Calculated properties

We ran GLLB-SC on K2LiGaF6 (Fm-3m) (at 5 GPa) and found that its effective mass of electrons is 0.82 m_e. We ran sX-LDA on Ag3TeS3F (R3m, no. 160) and found that its effective mass of electrons is 0.44 m_e. When CdSnO2 (Pmn2_1, no. 31) is calculated with DFT-r2SCAN, the effective mass of electrons is 0.18 m_e. We ran DFT-r2SCAN on B4NP2As (Pmm2, no. 25) and found that its effective mass of electrons is 0.32 m_e.